Calculated properties

PET-OMat-S (machine-learned potential) predicts that Nb4Sn3 (space group I4/mmm, #139) has a polycrystalline shear modulus in the Voigt-Reuss-Hill approximation of 62.59 GPa, a polycrystalline Young's modulus (Hill) of 162.2 GPa, a single-crystal elastic constant C11 of 202.7 GPa, a single-crystal elastic constant C12 of 112.3 GPa, a single-crystal elastic constant C13 of 87.05 GPa and a single-crystal elastic constant C33 of 212.7 GPa.

PET-OMat-S (machine-learned potential) gives ScTiPt (space group P-62m, #189) a polycrystalline shear modulus in the Voigt-Reuss-Hill approximation of 29.71 GPa, a polycrystalline Young's modulus (Hill) of 82.31 GPa, a single-crystal elastic constant C11 of 152.9 GPa, a single-crystal elastic constant C12 of 120.9 GPa, a single-crystal elastic constant C13 of 90.72 GPa and a single-crystal elastic constant C33 of 165.6 GPa.

MEAM (force field) gives Ti2Pt3 (space group Cmcm, #63) a polycrystalline shear modulus in the Voigt-Reuss-Hill approximation of 79.06 GPa, a polycrystalline Young's modulus (Hill) of 212.3 GPa, a Poisson's ratio (Voigt–Reuss–Hill average) of 0.342, a longitudinal sound velocity v_l (polycrystalline) of 4.769 km/s, a v_t (polycrystal) of 2.335 km/s and a θ_D from the mean sound velocity of 312.5 K.

PBEsol predicts that CdZrO3 (space group Pnma, #62) has a polycrystalline shear modulus in the Voigt-Reuss-Hill approximation of 72.58 GPa, a polycrystalline Young's modulus (Hill) of 191.8 GPa, a Poisson's ratio (Voigt–Reuss–Hill average) of 0.321, a longitudinal sound velocity v_l (polycrystalline) of 6.423 km/s and a v_t (polycrystal) of 3.297 km/s.

PET-OMat-S (machine-learned potential) gives Co2NiPd (space group P21/m, #11) a polycrystalline shear modulus in the Voigt-Reuss-Hill approximation of 80.36 GPa, a polycrystalline Young's modulus (Hill) of 207.8 GPa, a Poisson's ratio (Voigt–Reuss–Hill average) of 0.293, a longitudinal sound velocity v_l (polycrystalline) of 5.317 km/s, a v_t (polycrystal) of 2.877 km/s and a θ_D from the mean sound velocity of 416.4 K.

PBEsol gives In4P2AsSb (space group Pmm2, #25) a polycrystalline shear modulus in the Voigt-Reuss-Hill approximation of 26.56 GPa, a polycrystalline Young's modulus (Hill) of 68.85 GPa, a Poisson's ratio (Voigt–Reuss–Hill average) of 0.296, a Vickers hardness H_V from an empirical formula of 4.011 GPa, a longitudinal sound velocity v_l (polycrystalline) of 4.168 km/s and a v_t (polycrystal) of 2.243 km/s.

MACE-MPA-0 (machine-learned potential) gives Ti3MnS6 (space group R-3) a polycrystalline shear modulus in the Voigt-Reuss-Hill approximation of 45.76 GPa, a polycrystalline Young's modulus (Hill) of 107.3 GPa, a single-crystal elastic constant C11 of 146.0 GPa, a single-crystal elastic constant C12 of 27.51 GPa, a single-crystal elastic constant C13 of 19.98 GPa and a single-crystal elastic constant C33 of 83.56 GPa.

PET-OMat-S (machine-learned potential) predicts that YNiIn (space group P63/mmc, #194) has a polycrystalline shear modulus in the Voigt-Reuss-Hill approximation of 23.05 GPa, a polycrystalline Young's modulus (Hill) of 62.74 GPa, a total energy with respect to the P-62m structure of 89.85 meV per atom, a Poisson's ratio (Voigt–Reuss–Hill average) of 0.361, a longitudinal sound velocity v_l (polycrystalline) of 3.886 km/s and a v_t (polycrystal) of 1.812 km/s.

PET-OMat-S (machine-learned potential) gives InAl5PSb5 (space group P3m1, #156) (at the lattice parameters of InGa5PSb5) a polycrystalline shear modulus in the Voigt-Reuss-Hill approximation of 26.24 GPa, a polycrystalline Young's modulus (Hill) of 66.76 GPa, a single-crystal elastic constant C11 of 86.27 GPa, a single-crystal elastic constant C12 of 30.85 GPa, a single-crystal elastic constant C13 of 26.47 GPa and a single-crystal elastic constant C33 of 99.85 GPa.

PBEsol predicts that Rb2CaMgSb2 (space group P-4m2, #115) (at the lattice parameters of Rb2CaMgBi2) has a polycrystalline shear modulus in the Voigt-Reuss-Hill approximation of 10.92 GPa, a polycrystalline Young's modulus (Hill) of 26.70 GPa, a single-crystal elastic constant C11 of 38.45 GPa, a single-crystal elastic constant C12 of 5.96 GPa and a single-crystal elastic constant C13 of 9.04 GPa.

PBEsol gives C6H28N6S6Si2 (space group P-1, #2) a polycrystalline shear modulus in the Voigt-Reuss-Hill approximation of 7.26 GPa, a polycrystalline Young's modulus (Hill) of 19.09 GPa, a Poisson's ratio (Voigt–Reuss–Hill average) of 0.315, a longitudinal sound velocity v_l (polycrystalline) of 4.277 km/s and a v_t (polycrystal) of 2.222 km/s.

PET-OMAD-S (machine-learned potential) gives Al4BSb5 (space group I-4m2, #119) a polycrystalline shear modulus in the Voigt-Reuss-Hill approximation of 30.88 GPa, a polycrystalline Young's modulus (Hill) of 78.27 GPa, a single-crystal elastic constant C11 of 98.55 GPa, a single-crystal elastic constant C12 of 22.28 GPa, a single-crystal elastic constant C13 of 42.91 GPa and a single-crystal elastic constant C33 of 92.37 GPa.

PET-OMat-S (machine-learned potential) gives Lu5Ru4In (space group P4/mmm) a polycrystalline shear modulus in the Voigt-Reuss-Hill approximation of 47.58 GPa, a polycrystalline Young's modulus (Hill) of 123.3 GPa, a single-crystal elastic constant C11 of 192.4 GPa, a single-crystal elastic constant C12 of 66.74 GPa, a single-crystal elastic constant C13 of 57.37 GPa and a single-crystal elastic constant C33 of 162.9 GPa.

PET-MAD-S 1.6 (machine-learned potential) predicts that Ba2TiSTe2Se (space group Immm) has a polycrystalline shear modulus in the Voigt-Reuss-Hill approximation of 20.66 GPa, a polycrystalline Young's modulus (Hill) of 53.76 GPa, a Poisson's ratio (Voigt–Reuss–Hill average) of 0.301, a longitudinal sound velocity v_l (polycrystalline) of 3.691 km/s, a v_t (polycrystal) of 1.968 km/s and a θ_D from the mean sound velocity of 209.2 K.

SevenNet-l3i5 (machine-learned potential) gives TiCoAl (space group P-62m) a polycrystalline shear modulus in the Voigt-Reuss-Hill approximation of 37.54 GPa, a polycrystalline Young's modulus (Hill) of 105.2 GPa, a single-crystal elastic constant C11 of 251.9 GPa, a single-crystal elastic constant C12 of 213.4 GPa, a single-crystal elastic constant C13 of 132.4 GPa and a single-crystal elastic constant C33 of 200.8 GPa.

PET-OMat-S (machine-learned potential) gives MnNi6Cd (space group P-6m2, #187) a polycrystalline shear modulus in the Voigt-Reuss-Hill approximation of 59.39 GPa, a polycrystalline Young's modulus (Hill) of 158.0 GPa, a single-crystal elastic constant C11 of 232.2 GPa, a single-crystal elastic constant C12 of 124.0 GPa, a single-crystal elastic constant C13 of 101.1 GPa and a single-crystal elastic constant C33 of 280.1 GPa.

PBEsol gives GaCuSO (space group R3m) a polycrystalline shear modulus in the Voigt-Reuss-Hill approximation of 18.70 GPa, a polycrystalline Young's modulus (Hill) of 52.91 GPa, a single-crystal elastic constant C11 of 116.7 GPa, a single-crystal elastic constant C12 of 71.79 GPa, a single-crystal elastic constant C13 of 74.70 GPa and a single-crystal elastic constant C33 of 354.0 GPa.

MACE-MPA-0 (machine-learned potential) gives PtCoNi6 (space group Pmm2, #25) a polycrystalline shear modulus in the Voigt-Reuss-Hill approximation of 85.38 GPa, a polycrystalline Young's modulus (Hill) of 225.9 GPa, a Poisson's ratio (Voigt–Reuss–Hill average) of 0.323, a longitudinal sound velocity v_l (polycrystalline) of 5.491 km/s, a v_t (polycrystal) of 2.806 km/s and a θ_D from the mean sound velocity of 413.4 K.

PBEsol predicts that KBiSTe (space group R3m, #160) has a polycrystalline shear modulus in the Voigt-Reuss-Hill approximation of 18.69 GPa, a polycrystalline Young's modulus (Hill) of 47.20 GPa, a single-crystal elastic constant C11 of 64.12 GPa, a single-crystal elastic constant C12 of 19.49 GPa and a single-crystal elastic constant C13 of 20.98 GPa.

PET-MAD-S 1.6+D3(BJ) (machine-learned potential) gives InAlPAs (space group P3m1, #156) a polycrystalline shear modulus in the Voigt-Reuss-Hill approximation of 33.14 GPa, a polycrystalline Young's modulus (Hill) of 85.59 GPa, a single-crystal elastic constant C11 of 114.6 GPa, a single-crystal elastic constant C12 of 51.10 GPa, a single-crystal elastic constant C13 of 35.08 GPa and a single-crystal elastic constant C33 of 144.1 GPa.

PET-OMat-S (machine-learned potential) predicts that Sc4Rh8Zn2InGa (space group I4/mmm, #139) has a polycrystalline shear modulus in the Voigt-Reuss-Hill approximation of 66.59 GPa, a polycrystalline Young's modulus (Hill) of 173.7 GPa, a single-crystal elastic constant C11 of 225.4 GPa, a single-crystal elastic constant C12 of 109.3 GPa, a single-crystal elastic constant C13 of 108.6 GPa and a single-crystal elastic constant C33 of 227.3 GPa.

SevenNet-l3i5 (machine-learned potential) predicts that Mg2Y3Sn (space group P-3m1, #164) has a polycrystalline shear modulus in the Voigt-Reuss-Hill approximation of 17.86 GPa, a polycrystalline Young's modulus (Hill) of 47.65 GPa, a single-crystal elastic constant C11 of 81.65 GPa, a single-crystal elastic constant C12 of 37.60 GPa, a single-crystal elastic constant C13 of 27.74 GPa and a single-crystal elastic constant C33 of 81.91 GPa.

PBEsol predicts that BaAgCrTe3 (space group P21/m, #11) (magnetic ordering: ferromagnetic) has a polycrystalline shear modulus in the Voigt-Reuss-Hill approximation of 20.75 GPa, a polycrystalline Young's modulus (Hill) of 53.25 GPa, a maximum site-projected spin moment of 3.092 Bohr magnetons, a Poisson's ratio (Voigt–Reuss–Hill average) of 0.283, a longitudinal sound velocity v_l (polycrystalline) of 3.163 km/s and a v_t (polycrystal) of 1.740 km/s.

MACE-MPA-0 (machine-learned potential) predicts that Pd6In2BiSb (space group P-6m2, #187) has a polycrystalline shear modulus in the Voigt-Reuss-Hill approximation of 13.88 GPa, a polycrystalline Young's modulus (Hill) of 39.73 GPa, a single-crystal elastic constant C11 of 125.2 GPa, a single-crystal elastic constant C12 of 117.5 GPa, a single-crystal elastic constant C13 of 54.37 GPa and a single-crystal elastic constant C33 of 164.0 GPa.

r2SCAN predicts that TiPtPb (space group F-43m, #216) has a polycrystalline shear modulus in the Voigt-Reuss-Hill approximation of 47.09 GPa, a polycrystalline Young's modulus (Hill) of 126.6 GPa, a single-crystal elastic constant C11 of 189.1 GPa, a single-crystal elastic constant C12 of 108.9 GPa, a single-crystal elastic constant C44 of 52.41 GPa and a Poisson's ratio (Voigt–Reuss–Hill average) of 0.344.

PBEsol predicts that K2HfRuO6 (space group Fm-3m, #225) (remark: doubtful) has a polycrystalline shear modulus in the Voigt-Reuss-Hill approximation of 107.2 GPa, a polycrystalline Young's modulus (Hill) of 267.7 GPa, a single-crystal elastic constant C11 of 393.0 GPa, a single-crystal elastic constant C12 of 69.86 GPa, a single-crystal elastic constant C44 of 80.97 GPa and a Poisson's ratio (Voigt–Reuss–Hill average) of 0.249.

SevenNet-l3i5 (machine-learned potential) gives Li3AcAs2 (space group P-3m1) a polycrystalline shear modulus in the Voigt-Reuss-Hill approximation of 20.56 GPa, a polycrystalline Young's modulus (Hill) of 53.32 GPa, a single-crystal elastic constant C11 of 80.89 GPa, a single-crystal elastic constant C12 of 20.52 GPa, a single-crystal elastic constant C13 of 26.84 GPa and a single-crystal elastic constant C33 of 83.04 GPa.

PBEsol predicts that FeCoNi6 (space group P4/mmm, #123) has a polycrystalline shear modulus in the Voigt-Reuss-Hill approximation of 107.7 GPa, a polycrystalline Young's modulus (Hill) of 279.0 GPa, a single-crystal elastic constant C11 of 393.3 GPa, a single-crystal elastic constant C12 of 103.2 GPa, a single-crystal elastic constant C13 of 183.7 GPa and a single-crystal elastic constant C33 of 314.4 GPa.

PET-MAD-S 1.6 (machine-learned potential) gives SnSeO (space group P31, #144) a polycrystalline shear modulus in the Voigt-Reuss-Hill approximation of 12.05 GPa, a polycrystalline Young's modulus (Hill) of 30.72 GPa, a single-crystal elastic constant C11 of 31.37 GPa, a single-crystal elastic constant C12 of 15.76 GPa, a single-crystal elastic constant C13 of 15.44 GPa and a single-crystal elastic constant C33 of 53.78 GPa.

MACE-MPA-0 (machine-learned potential) predicts that MnFe2PtNi2 (space group P4mm, #99) has a polycrystalline shear modulus in the Voigt-Reuss-Hill approximation of 79.26 GPa, a polycrystalline Young's modulus (Hill) of 205.3 GPa, a single-crystal elastic constant C11 of 263.5 GPa, a single-crystal elastic constant C12 of 63.47 GPa, a single-crystal elastic constant C13 of 155.6 GPa and a single-crystal elastic constant C33 of 262.0 GPa.

SevenNet-0 (machine-learned potential) gives Li2CdSiTe4 (space group P1, #1) a polycrystalline shear modulus in the Voigt-Reuss-Hill approximation of 6.98 GPa, a polycrystalline Young's modulus (Hill) of 17.95 GPa, a Poisson's ratio (Voigt–Reuss–Hill average) of 0.286, a longitudinal sound velocity v_l (polycrystalline) of 2.268 km/s, a v_t (polycrystal) of 1.241 km/s and a θ_D from the mean sound velocity of 131.9 K.

LDA predicts that LiCuSe (space group P63/mmc, #194) (remark: doubtful: it relaxed to a cell whose proportions differ from the given one's by over 8%) has a polycrystalline shear modulus in the Voigt-Reuss-Hill approximation of 19.13 GPa, a polycrystalline Young's modulus (Hill) of 51.83 GPa, a single-crystal elastic constant C11 of 143.9 GPa, a single-crystal elastic constant C12 of 101.1 GPa, a single-crystal elastic constant C13 of 36.58 GPa and a single-crystal elastic constant C33 of 43.84 GPa.